Simulation summary

formula, system, functional, remark, result
melt-quenched amorphous InGaZnO4 (quench rate 270 K/ps), "O atom (bonded to 1 In and 2 Ga; 2.79 Å from the defect) at an O vacancy holding one H (charge +1; as H on metal; the missing O was bonded to 2 In and 1 Ga; nearest metals Ga at 1.9 Å, In at 2.1 Å, In at 2.5 Å, Ga at 3.5 Å and In at 3.5 Å)", HSE06 on r²SCAN geometries, such values missed their lab check; a learned potential made the glass, quadrupole coupling C_Q of ¹⁷O 6.48 MHz
amorphous InGaZnO_x (In/Ga/Zn molar ratio 4/2/3), "O atom (bonded to 2 In, 1 Ga and 1 Zn; 2.77 Å from the defect) at an O vacancy holding one H (charge -1; as H on metal; the missing O was bonded to 1 In, 1 Ga and 2 Zn; nearest metals Zn at 1.6 Å, In at 2.0 Å, In at 2.2 Å, Zn at 2.3 Å and Ga at 3.0 Å)", HSE06 on r²SCAN geometries, "such values missed their lab check; a learned potential made the glass; it may ionize in a larger cell; metals trap two of the electrons, and in HSE06 such forms are almost never as stable as charge +1", quadrupole coupling C_Q of ¹⁷O 2.06 MHz
amorphous InGaZnO_x (In/Ga/Zn molar ratio 3/1/2), "O atom (bonded to 1 In, 1 Ga and 2 Zn; 3.29 Å from the defect) at an O vacancy holding one H (charge -1; as H on metal; the missing O was bonded to 2 In and 2 Zn; nearest metals In at 1.3 Å, In at 1.7 Å, In at 2.8 Å, Zn at 3.8 Å and Ga at 3.8 Å)", LAK on r²SCAN geometries, "such values missed their lab check; a learned potential made the glass; metals trap two of the electrons, and in HSE06 such forms are almost never as stable as charge +1", quadrupole coupling C_Q of ¹⁷O 2.50 MHz
amorphous InGaZnO_x (In/Ga/Zn molar ratio 2/1/1), "O atom (bonded to 1 In and 1 Ga; to 1 In and 2 Ga without the defect; 1.69 Å from the defect) at an O vacancy holding two H (charge +2; as one H on metal and a hydroxyl; the missing O was bonded to 2 Ga and 1 Zn; nearest metals Ga at 1.8 Å, Ga at 1.9 Å, Zn at 2.1 Å, Ga at 2.5 Å and Ga at 3.7 Å)", DFT-r2SCAN, such values missed their lab check; a learned potential made the glass, quadrupole coupling C_Q of ¹⁷O -4.70 MHz; field-gradient asymmetry η 0.48